Simulation summary

tetragonal CoRh2Mo [I4/mmm, No. 139], (1 0 0) slab, d_slab = 3.8 Å by r²SCAN+rVV10 → net magnetization 0.5 μB per atom
La9Al3O2 [P-3m1], C substituting for O, 1 in 4 by SevenNet-0 (machine-learned potential) → energy of substitution 5.4 eV
trigonal calcium nitride [P-3m1, No. 164], (11-20) slab, d_slab = 11.5 Å by HSE06 hybrid DFT → E_vac − E_VBM 3.2 eV
tetragonal ordered PbS0.6Se0.4 [I4/mmm, No. 139], (1 1 0) slab, d_slab = 12.0 Å by r2SCAN meta-GGA → E_vac − E_VBM 4.6 eV
monoclinic W3TaS5Se3 [Pm, No. 6], neutral W-site vacancy (next to 2 S and 4 Se), supercell of 24 atoms by r²SCAN+D3(BJ) → average displacement of first-nearest-neighbor atoms away from the defect site 0.068 Å, largest host-atom relaxation distance 0.480 Å
monoclinic Sn3Ag8 [C2/m, No. 12], (1 0 0) slab, d_slab = 13.6 Å by r²SCAN+SOC → surface energy 0.8 J m-2
hexagonal IrSc6As2 [P-62m, No. 189], (10-10) slab, d_slab = 12.6 Å by r2SCAN meta-GGA → D(E) averaged from about 0.2 eV below to about 0.2 eV above E_F 1.027 states/eV per atom
rhombohedral Al3PdZr2 [R-3m, No. 166] by optPBE-vdW → D(E) averaged from about 0.4 eV below to about 0.4 eV above E_F 0.888 states/eV per atom
β-strontium orthosilicate, Ba atom occupying a Sr lattice site (8-fold site), substitution level 1/8 by r2SCAN meta-GGA → energy of substitution 0.4 eV
monoclinic Ni2Pt [C2/m, No. 12], (1 0 0) slab, d_slab = 7.7 Å by DFT (PBEsol) → net magnetization 0.6 μB per atom
tetragonal AgAuMn [I4mm, No. 107], (1 0 0) slab, d_slab = 8.3 Å by r2SCAN meta-GGA (remark: doubtful: it includes the strain energy of another functional's geometry) → surface energy 1.3 J m-2
hexagonal Al3NiPt2Hf3 [P-62m, No. 189], (10-10) slab, d_slab = 18.3 Å by HSE06 hybrid DFT (remark: doubtful: it includes the strain energy of another functional's geometry) → surface energy 2.3 J m-2
ScHfZn2 [Fm-3m] by r2SCAN meta-GGA → ΔH_f -0.3 eV atom⁻¹
rhombohedral AuNa2Rb3Sb2 [R-3m, No. 166] by PET-MAD-S 1.6 (machine-learned potential) → frequency of the lowest Γ-point optical mode (negative values denote imaginary frequencies) 45.19 cm-1
MgRh3B [Amm2], neutral B interstitial, 30-atom cell by HSE03 → D(E) averaged from about 0.4 eV below to about 0.4 eV above E_F 0.486 states/eV per atom
orthorhombic Pt2K3O4 [Cmcm, No. 63], neutral Pt-site vacancy (site 2 of 2), supercell of 36 atoms by r²SCAN+SOC (remark: doubtful: the average over energy may be far from the value at the Fermi level itself, and can even change the other way) → D(E) averaged from about 0.4 eV below to about 0.4 eV above E_F 0.491 states/eV per atom
tetragonal BiLaBa [I4/mmm, No. 139], (1 0 0) slab, d_slab = 7.4 Å by HSE06 hybrid DFT → D(E) averaged from about 0.2 eV below to about 0.2 eV above E_F 0.823 states/eV per atom
CoAgAl2 [Fm-3m], neutral Co-on-Ag antisite, 32-atom cell by r2SCAN meta-GGA → D(E) averaged from about 0.4 eV below to about 0.4 eV above E_F 0.558 states/eV per atom
rhombohedral HgAlBSnO6 [R3, No. 146] by DFT (PBEsol) → Θ_D (elastic) 264.0 K
orthorhombic ordered In0.5Ga0.5Sb [Pmn21, No. 31] by r2SCAN meta-GGA → unit-cell edge length a 4.483 Å, b 18.01 Å, cell length c 6.318 Å
tetragonal Pd6PtCr [P4/mmm, No. 123], Ag atom occupying a Pt lattice site, substitution level 1/4 by mBEEF → D(E) averaged from about 0.4 eV below to about 0.4 eV above E_F 1.196 states/eV per atom, electron spin polarization in an energy window around E_F 38.27 %, largest on-site spin moment 3.510 μB
rhombohedral SnY2N [R-3m, No. 166] by r2SCAN meta-GGA → D(E) averaged from about 0.4 eV below to about 0.4 eV above E_F 0.296 states/eV per atom
cubic trivanadium silicide, Cr atom occupying a vanadium lattice site, 8.33% Cr substitution by r2SCAN meta-GGA (remark: doubtful: the cells may differ in a second way, such as a distortion that only some of them made, so their differences needn't come from the stated change) → D(E) averaged from about 0.4 eV below to about 0.4 eV above E_F 1.103 states/eV per atom
orthorhombic CuNiCoTi [Pmmm, No. 47] by r2SCAN meta-GGA → unit-cell edge length a 3.338 Å, b 3.636 Å, cell length c 3.815 Å
orthorhombic WNb [Cmmm, No. 65], (0 1 0) slab, d_slab = 4.5 Å by HSE06 hybrid DFT (remark: doubtful: it includes the strain energy of another functional's geometry) → surface energy 3.0 J m-2
monoclinic IrTi4Zr [C2/m, No. 12], (1 0 0) slab, d_slab = 16.1 Å by BEEF-vdW → calculated electronic band gap 0.0 eV
tetragonal GaPdZr2 [P4/mmm, No. 123], (1 1 0) slab, d_slab = 10.7 Å by DFT-LDA (remark: doubtful: it includes the strain energy of another functional's geometry) → surface energy 1.8 J m-2
monoclinic KHTeOF4 [P21, No. 4], neutral F-site vacancy (site 3 of 4), supercell of 32 atoms by HSE06 hybrid DFT (remark: doubtful: two programs disagree under PBEsol) → largest on-site spin moment 0.164 μB
trigonal HgCd2Te3 [P3m1, No. 156], neutral Hg-site vacancy (site 1 of 2), 36 atoms per supercell, pure elements as reference by DFT (PBEsol) (remark: doubtful) → formation energy E_f 1.7 eV
trigonal Bi2IrMg6 [P31m, No. 157], neutral Bi-on-Mg antisite defect (9-fold site), supercell of 27 atoms by DFT (PBEsol) → average displacement of first-nearest-neighbor atoms away from the defect site 0.088 Å, largest host-atom relaxation distance 0.231 Å
HgZn4S3Te2 [R3m] by SevenNet-l3i5 (machine-learned potential) → K_0 52 GPa
trigonal Zn2Ni2Ca3Sb4 [P-3m1, No. 164], Al atom occupying a Zn lattice site, substitution level 1/6 by DFT-LDA (remark: doubtful: it includes the strain energy of another functional's geometry) → energy of substitution -0.5 eV